methylated a-SiO$_{2}$ slab modeling SiOCH, bearing 2.8 Si-CH$_{3}$ groups and 1.4 OH groups per nm², reaction Ru(tmm)(CO)3 → Ru(tmm)(CO)2* + CO (Ru(tmm)(CO)3 = tricarbonyl(trimethylenemethane)ruthenium) at a full inhibitor layer of butyltrihydroxysilane (bound by Si(nBu)(OH)3 → SiC4H11O3* + H*; 2.8 per nm²), cell footprint 1.45 nm², gas pressure set to 10 Pa
functional: transition-state theory on ωB97M-V//r2SCAN+rVV10
remark: not checked against measurements; a surface atom is drawn up, over an unknown barrier; an unconfirmed saddle; one patch of a glass that a learned potential made; the slab may have a lower form; with estimated vibrations
common logarithm of the forward reaction rate coefficient (per second, from the adsorbed state) at 250 °C: -4.2

amorphous Si3N4 with 4.3 NH2 and 4.3 NH per nm², reaction N-H* + SiH3(NSi2H6) → N-SiH3* + disilazane, 1.16 nm² cell, gas at 10 Pa
functional: transition-state theory on HSE06-D3(BJ)//r2SCAN+rVV10
remark: r2SCAN+rVV10 missed its lab check on sticking probabilities; its edge-sharing tetrahedra may be unusually reactive; one patch of a glass that a learned potential made; the slab has a lower form; with estimated vibrations
common logarithm of the forward reaction rate coefficient (per second, from the adsorbed state) at 250 °C: 3.3